Eliashberg theory (on r2SCAN's linear response, with PBEsol's spin-orbit correction) predicts that TiHfCN (#160) has an intrinsic coherence length ξ$_{0}$ of 324 nm, a λ$_{ep}$⟨(ħω)²⟩ in r²SCAN, including any correction for spin–orbit coupling of 1071 meV² and an α²F-weighted log-average phonon energy from r2SCAN, including any correction for SOC of 36.2 meV.
Eliashberg theory (on r2SCAN's linear response, with PBEsol's spin-orbit correction) predicts that ZnHf$_{3}$N (#63) has an intrinsic coherence length ξ$_{0}$ of 365 nm, a λ$_{ep}$⟨(ħω)²⟩ in r²SCAN, including any correction for spin–orbit coupling of 240 meV² and an α²F-weighted log-average phonon energy from r2SCAN, including any correction for SOC of 15.1 meV.